Simulation summary

LiCaNiF6 (C2/c)
functional: r2SCAN
energy per unit mass of cathode active material vs. Li: 682 Wh/kg

LiV(PO4)F (lithium vanadium fluorophosphate) (P-1)
functional: r2SCAN+U
energy per unit mass of cathode active material vs. Li: 596 Wh/kg